{"formula": "hexagonal ruthenium metal", "sg": "P6_3/mmc", "case": "in compression along [10-10], other stresses relaxed", "xc": "DFT-r2SCAN", "remark": "past the first instability in r2SCAN", "stiffness of the softest long-wavelength acoustic wave (at 11% compressive strain) [GPa]": 55.2}
{"formula": "hexagonal aluminum nitride", "sg": "P6_3mc", "case": "wurtzite structure, in tension along [10-10], other stresses relaxed", "xc": "DFT-r2SCAN", "stiffness of the softest long-wavelength acoustic wave (at 15% tensile strain) [GPa]": 37.2}
{"formula": "trigonal silicon dioxide", "sg": "P3_121", "case": "α-quartz structure, in compression along [10-10], other stresses relaxed", "xc": "DFT-r2SCAN", "stiffness of the softest long-wavelength acoustic wave (at 22% compressive strain) [GPa]": 3.7}
{"formula": "cubic tantalum metal", "sg": "Im-3m", "case": "in hydrostatic tension", "xc": "DFT-r2SCAN", "remark": "past the first instability in r2SCAN", "stiffness of the softest long-wavelength acoustic wave (at 8% mean linear strain) [GPa]": 20.7, "stiffness of the softest long-wavelength acoustic wave (at 14% mean linear strain) [GPa]": 7.3}
{"formula": "hexagonal tungsten carbide", "sg": "P-6m2", "case": "WC-type structure, in shear on (0001) along [1-100], other stresses relaxed", "xc": "DFT-r2SCAN", "stiffness of the softest long-wavelength acoustic wave (at 14% shear strain) [GPa]": 61.0}
{"formula": "cubic iridium", "sg": "Fm-3m", "case": "in compression along [100], other stresses relaxed", "xc": "DFT-r2SCAN", "remark": "past the first instability in r2SCAN", "stiffness of the softest long-wavelength acoustic wave (at 10% compressive strain) [GPa]": 104.2, "stiffness of the softest long-wavelength acoustic wave (at 12% compressive strain) [GPa]": 42.5}
{"formula": "tetragonal molybdenum disilicide", "sg": "I4/mmm", "case": "C11b structure, under a constant hydrostatic pressure of 8 GPa, in shear on (110) along [1-11], other stresses relaxed, stress and strain counted from the hydrostatic state", "xc": "DFT-r2SCAN", "stiffness of the softest long-wavelength acoustic wave (at 21% shear strain) [GPa]": 55.9}
{"formula": "cubic silicon", "sg": "Fd-3m", "case": "in biaxial tension in (111), equal strains in the plane, free along its normal", "xc": "DFT-r2SCAN", "stiffness of the softest long-wavelength acoustic wave (at 16% biaxial strain) [GPa]": 27.4}
{"formula": "hexagonal gallium(III) nitride", "sg": "P6_3mc", "case": "wurtzite structure, in tension along [0001], other stresses relaxed", "xc": "DFT-r2SCAN", "stiffness of the softest long-wavelength acoustic wave (at 12.5% tensile strain) [GPa]": 58.0}
{"formula": "cubic calcium fluoride", "sg": "Fm-3m", "case": "fluorite-type structure, in tension along [100], other stresses relaxed", "xc": "DFT-r2SCAN", "stiffness of the softest long-wavelength acoustic wave (at 10% tensile strain) [GPa]": 19.0}
{"formula": "hexagonal carbon", "sg": "P6_3/mmc", "case": "graphitic structure, in shear on (0001) along [2-1-10], other stresses relaxed", "xc": "r²SCAN+rVV10", "stiffness of the softest long-wavelength acoustic wave (at 10.1% shear strain) [GPa]": -2.8}
{"formula": "hexagonal cobalt", "sg": "P6_3/mmc", "case": "under a constant hydrostatic tension of 2 GPa, in tension along [2-1-10], other stresses relaxed, stress and strain counted from the hydrostatic state", "xc": "DFT-PBEsol", "stiffness of the softest long-wavelength acoustic wave (at 7.5% tensile strain) [GPa]": 19.4}
{"formula": "cubic ruthenium aluminide", "sg": "Pm-3m", "case": "in compression along [100], other stresses relaxed", "xc": "DFT-r2SCAN", "remark": "past the first instability in r2SCAN", "stiffness of the softest long-wavelength acoustic wave (at 18% compressive strain) [GPa]": -7.0, "stiffness of the softest long-wavelength acoustic wave (at 19% compressive strain) [GPa]": -130.8}
{"formula": "cubic nickel monoaluminide", "sg": "Pm-3m", "case": "under a constant hydrostatic tension of 2 GPa, in tension along [111], other stresses relaxed, stress and strain counted from the hydrostatic state", "xc": "DFT-r2SCAN", "stiffness of the softest long-wavelength acoustic wave (at 10% tensile strain) [GPa]": 20.6}
{"formula": "cubic molybdenum", "sg": "Im-3m", "case": "under a constant hydrostatic tension of 2 GPa, in tension along [100], other stresses relaxed, stress and strain counted from the hydrostatic state", "xc": "DFT-r2SCAN", "stiffness of the softest long-wavelength acoustic wave (at 12.5% tensile strain) [GPa]": 11.1}
{"formula": "hexagonal tungsten diselenide", "sg": "P6_3/mmc", "case": "2H polytype, in tension along [0001], other stresses relaxed", "xc": "r²SCAN+rVV10", "stiffness of the softest long-wavelength acoustic wave (at 8.8% tensile strain) [GPa]": 2.6}
{"formula": "hexagonal tantalum mononitride", "sg": "P-6m2", "case": "WC-type structure, in biaxial tension in (10-10), equal strains in the plane, free along its normal", "xc": "DFT-r2SCAN", "stiffness of the softest long-wavelength acoustic wave (at 12% biaxial strain) [GPa]": 25.2}
{"formula": "hexagonal silicon carbide", "sg": "P6_3mc", "case": "4H polytype, in shear on (11-20) along [0001], other stresses relaxed", "xc": "DFT-r2SCAN", "remark": "past the first instability in r2SCAN", "stiffness of the softest long-wavelength acoustic wave (at 35% shear strain) [GPa]": -6.5}
{"formula": "cubic boron nitride", "sg": "F-43m", "case": "in shear on (111) along [11-2], other stresses relaxed", "xc": "DFT-r2SCAN", "stiffness of the softest long-wavelength acoustic wave (at 30.6% shear strain) [GPa]": 50.4}
{"formula": "rhombohedral lithium tantalate", "sg": "R3c", "case": "LiNbO3-type structure, in shear on (01-12) along [0-111], other stresses relaxed", "xc": "DFT-r2SCAN", "stiffness of the softest long-wavelength acoustic wave (at 17.5% shear strain) [GPa]": 3.1}
{"formula": "cubic titanium mononitride", "sg": "Fm-3m", "case": "in biaxial tension in (110), equal strains in the plane, free along its normal", "xc": "DFT-r2SCAN", "remark": "run without spin, though a magnetic state lies lower at the highest stress; past the first instability in r2SCAN", "stiffness of the softest long-wavelength acoustic wave (at 10% biaxial strain) [GPa]": 54.7, "stiffness of the softest long-wavelength acoustic wave (at 12% biaxial strain) [GPa]": 24.7, "stiffness of the softest long-wavelength acoustic wave (at 20% biaxial strain) [GPa]": -80.5}
{"formula": "cubic gallium(III) arsenide", "sg": "F-43m", "case": "under a constant hydrostatic pressure of 4 GPa, in tension along [100], other stresses relaxed, stress and strain counted from the hydrostatic state", "xc": "DFT-r2SCAN", "stiffness of the softest long-wavelength acoustic wave (at 27.5% tensile strain) [GPa]": 1.8}
{"formula": "LiNbO3", "sg": "R3c", "case": "LiNbO3-type structure, in uniaxial strain normal to (10-10), lateral lattice held", "xc": "DFT-r2SCAN", "stiffness of the softest long-wavelength acoustic wave (at 7.5% tensile strain) [GPa]": 16.4}
{"formula": "cubic metallic rhodium", "sg": "Fm-3m", "case": "in shear on (110) along [001], other stresses relaxed", "xc": "DFT-r2SCAN", "remark": "run without spin, though a magnetic state lies lower at the highest stress; past the first instability in r2SCAN", "stiffness of the softest long-wavelength acoustic wave (at 14% shear strain) [GPa]": 40.1, "stiffness of the softest long-wavelength acoustic wave (at 24.5% shear strain) [GPa]": -16.3}
{"formula": "cubic cobalt disilicide", "sg": "Fm-3m", "case": "fluorite-type structure, in biaxial tension in (110), equal strains in the plane, free along its normal", "xc": "DFT-r2SCAN", "stiffness of the softest long-wavelength acoustic wave (at 4% biaxial strain) [GPa]": 24.6}
{"formula": "tetragonal tungsten disilicide", "sg": "I4/mmm", "case": "C11b structure, under a constant hydrostatic tension of 2 GPa, in tension along [001], other stresses relaxed, stress and strain counted from the hydrostatic state", "xc": "DFT-r2SCAN", "stiffness of the softest long-wavelength acoustic wave (at 7.5% tensile strain) [GPa]": 127.5}
{"formula": "hexagonal zirconium diboride", "sg": "P6/mmm", "case": "AlB2-type structure, in shear on (11-22) along [11-2-3], other stresses relaxed", "xc": "DFT-r2SCAN", "remark": "past the first instability in r2SCAN", "stiffness of the softest long-wavelength acoustic wave (at 21% shear strain) [GPa]": -113.5, "stiffness of the softest long-wavelength acoustic wave (at 31.5% shear strain) [GPa]": -3284.4}
{"formula": "Ge", "sg": "Fd-3m", "case": "under a constant hydrostatic pressure of 4 GPa, in tension along [111], other stresses relaxed, stress and strain counted from the hydrostatic state", "xc": "DFT-r2SCAN", "stiffness of the softest long-wavelength acoustic wave (at 17.5% tensile strain) [GPa]": 13.2}
{"formula": "CdTe", "sg": "F-43m", "case": "in tension along [100], other stresses relaxed", "xc": "DFT-r2SCAN", "remark": "past the first instability in r2SCAN", "stiffness of the softest long-wavelength acoustic wave (at 32.5% tensile strain) [GPa]": -0.6, "stiffness of the softest long-wavelength acoustic wave (at 35% tensile strain) [GPa]": -1.7, "stiffness of the softest long-wavelength acoustic wave (at 40% tensile strain) [GPa]": -7.2}
{"formula": "cubic copper", "sg": "Fm-3m", "case": "in compression along [110], other stresses relaxed", "xc": "DFT-r2SCAN", "stiffness of the softest long-wavelength acoustic wave (at 4% compressive strain) [GPa]": 11.3, "stiffness of the softest long-wavelength acoustic wave (at 6% compressive strain) [GPa]": 1.1}
{"formula": "orthorhombic titanium disilicide", "sg": "Fddd", "case": "C54 structure, axes b < a < c, in uniaxial strain normal to (001), lateral lattice held", "xc": "DFT-r2SCAN", "stiffness of the softest long-wavelength acoustic wave (at 6% tensile strain) [GPa]": 49.6, "stiffness of the softest long-wavelength acoustic wave (at 9% tensile strain) [GPa]": 13.7}
{"formula": "Al", "sg": "Fm-3m", "case": "under a constant hydrostatic pressure of 8 GPa, in tension along [100], other stresses relaxed, stress and strain counted from the hydrostatic state", "xc": "DFT-r2SCAN", "remark": "past the first instability in r2SCAN", "stiffness of the softest long-wavelength acoustic wave (at 17.5% tensile strain) [GPa]": 13.8, "stiffness of the softest long-wavelength acoustic wave (at 20% tensile strain) [GPa]": 7.9, "stiffness of the softest long-wavelength acoustic wave (at 30% tensile strain) [GPa]": -8.5}